| compound | case | theory | remark | d_O-N [Å] | highest local vibrational mode frequency of the defect (harmonic, frozen host) [1/cm] | Bader effective charge of that O [e] | Bader effective charge of that N [e] |
|---|---|---|---|---|---|---|---|
| N on O's site in amorphous In-Ga oxide (In:Ga = 1:2) | charge +1, as N bonded to an O, with O bonded to Ga at 1.87 Å, In at 2.21 Å, and N bonded to Ga at 1.94 Å, In at 2.20 Å, In at 2.28 Å | r2SCAN | a learned potential made the glass | 1.500 | 832 | -0.89 | -0.89 |
| N_O defect in a-In-Zn-O (In/Zn = 1/2) | charge +1, as N bonded to an O, with O bonded to Zn at 1.95 Å, Zn at 1.96 Å, and N bonded to Zn at 1.92 Å, Zn at 1.96 Å, Zn at 1.98 Å | r2SCAN | a learned potential made the glass | 1.550 | 723 | -0.88 | -0.87 |